Crystal & Symmetry & Theory & Result \\
\hline
HfV2N & P4/nmm & PBEsol+DMFT & maximum PM-phase persistent d-shell moment 0.448 μ_B; maximum instantaneous local moment of a d shell 1.932 μ_B; quasiparticle mass enhancement 1.346 \\
BiPTe$_{2}$I$_{2}$ & Pm, monoclinic & HSE06+D3(BJ) & V/N 32 Å3/atom \\